Calculated properties

| formula | space group | case | functional | remark | result | observed |
|---|---|---|---|---|---|---|
| Mn$_{2}$CoAl | No. 216 | +0.5% uniaxial strain along [001] | WC | - | largest spin moment on one atom 3.342 μB | - |
| Ca$_{4}$SnPbTe$_{6}$ | No. 12 | - | DFT-PBEsol | - | volume 31.8 Å³/atom | - |
| LaPt$_{2}$Sn$_{2}$ | No. 139 | - | DFT-r2SCAN | doubtful | Drude plasma energy (along c) 3.595 eV | - |
| GaAl$_{6}$BN$_{8}$ | No. 115 | +1% biaxial strain in the (001) plane | DFT-r2SCAN | - | strain normal to the (001) plane -1.041 % | - |
| Mg$_{2}$CdZn$_{2}$S$_{5}$ | No. 119 | - | MS-PBEl | - | formation energy -1.00 eV/atom | - |
| Sr$_{3}$Ga$_{2}$O$_{6}$ | No. 139 | - | DFT-r2SCAN | - | lowest optical phonon at the zone centre (negative if imaginary) 85.73 cm⁻¹ | - |
| InGaAsSb | No. 31 | - | DFT-r2SCAN | - | lowest optical phonon at the zone centre (negative if imaginary) 37.94 cm⁻¹; mean lattice thermal conductivity at 300 K 10.03 W/(m K); mean lattice thermal conductivity at 300 K with a single isotope of each element 10.10 W/(m K) | - |
| Li2HgPbTe4 | I-42m | - | PET-MAD-S 1.6 (machine-learned potential) | - | elastic constant C44 12.58 GPa; highest zone-centre vibration of the computed cell 351.5 cm⁻¹; Poisson's ratio (Hill average) 0.354; longitudinal speed of sound in a polycrystal 2.548 km/s; transverse speed of sound in a polycrystal 1.211 km/s; elastic Debye temperature 125.6 K | - |
| La2Ni2AsP | P-6m2 | - | DFT-HSE06 | - | calculated band gap 0.00 eV | - |
| SrRh$_{3}$Ga$_{2}$ | No. 191 | - | DFT-PBEsol | - | volume 17.3 Å³/atom | - |
| Zr3AlCN | P-3m1 | - | WC | - | density of states within about 0.4 eV of the Fermi level 0.396 states/eV per atom | - |
| Re$_{2}$N | No. 194 | - | r2SCAN+rVV10 | - | formation energy -0.10 eV/atom | Re2N (phase not stated): formation enthalpy = 1 kcal/mol (298 K) |
| K$_{4}$Na$_{2}$AsSb | No. 187 | - | SevenNet-l3i5 (machine-learned potential) | - | shear modulus (Hill average) 7.71 GPa; Young's modulus (Hill average) 19.70 GPa; elastic constant C11 28.03 GPa; elastic constant C12 13.41 GPa; elastic constant C13 8.04 GPa; elastic constant C33 20.63 GPa | - |
| YFe$_{2}$Ga$_{2}$C | No. 123 | - | PET-OMat-S (machine-learned potential) | - | formation energy -0.36 eV/atom | - |
| PbNb$_{2}$O$_{6}$ | No. 12 | - | vdW-DF2 | - | lowest optical phonon at the zone centre (negative if imaginary) 55.97 cm⁻¹ | - |
| Mo2TiS3Se3 | R3 | on the lattice of Zr2TiS3Se3 | DFT-HSE06 | - | magnetic moment 0.44 μB/atom | - |
| AlB2-type ScB$_{2}$ | No. 191 | - | r2SCAN+rVV10 | - | formation energy -0.92 eV/atom | formation enthalpy = -307 kJ/mol (AlB2 type, solution calorimetry) |
| NaCaSb | No. 216 | - | PBEsol on HSE06 bands+SOC | - | electron mobility at 300 K (mean over directions) 63.18 cm²/(V s) | - |
| CoMoN2 | P63mc | - | DFT-PBEsol | - | formation energy -0.24 eV/atom | - |
| CsKBi$_{2}$O$_{4}$ | No. 5 | - | r2SCANh | - | calculated band gap 3.16 eV | - |
| Sn$_{2}$PtS$_{4}$Se$_{2}$ | No. 12 | -0.5% biaxial strain in the (100) plane | GW (G₀W₀@HSE06) | - | calculated band gap 1.57 eV | - |
| In$_{3}$GaTeS$_{3}$ | No. 6 | - | PET-MAD-S 1.6 (machine-learned potential) | - | lowest optical phonon at the zone centre (negative if imaginary) 40.42 cm⁻¹ | - |
| Rh$_{6}$Cu$_{3}$SnSi$_{2}$ | No. 71 | - | DFT-PBEsol | - | density of states within about 0.4 eV of the Fermi level 0.486 states/eV per atom; shear modulus (Hill average) 80.47 GPa; Young's modulus (Hill average) 216.5 GPa; highest zone-centre vibration of the computed cell 291.9 cm⁻¹; energy of mixing from Rh2CuSi and Rh2CuSn in the Fm-3m structure 8.639 meV/atom; Poisson's ratio (Hill average) 0.345 | - |
| Cs$_{3}$RbS$_{2}$ | No. 115 | - | RS-DDH+SOC | - | calculated band gap 3.83 eV | - |